DFT results

When Tl₂SrTiSe₄ (space group P2₁2₁2) is calculated with r2SCAN+rVV10, the bulk modulus K is 30 GPa. When Cs₂Sn₂O₃ (space group I2₁3) is calculated with r2SCAN+rVV10, the bulk modulus K is 26 GPa. We ran r2SCAN+rVV10 on ZnGaAl2 (space group R3m) and found that its bulk modulus K is 86 GPa. When ScHfIrPtSb₂ (space group R3m) is calculated with r2SCAN+rVV10, the bulk modulus K is 149 GPa. When NaTiPdAgBi2 (space group I212121) is calculated with r2SCAN, the bulk modulus K is 68 GPa. We ran r2SCAN+rVV10 on SrAl₂Ge₂As₂ (space group R3̄m) and found that its bulk modulus K is 66 GPa. We ran r2SCAN on Pd₂Cu₃ (space group C2/m) and found that its bulk modulus K is 171 GPa. We ran r2SCAN on SrLaO₂(O₂) (space group Cm) and found that its bulk modulus K is 68 GPa. We ran r2SCAN on YPdGa₂ (space group Cmcm) and found that its bulk modulus K is 107 GPa. We ran r2SCAN on BaSb₂O₆ (barium antimonate) (space group P3̄1m) and found that its bulk modulus K is 97 GPa. When ScGaAl₂O₆ (space group Pna2₁) is calculated with r2SCAN, the bulk modulus K is 174 GPa. When Hf₄IrPt₃Sn₄ (space group P4̄3m) is calculated with r2SCAN, the bulk modulus K is 154 GPa.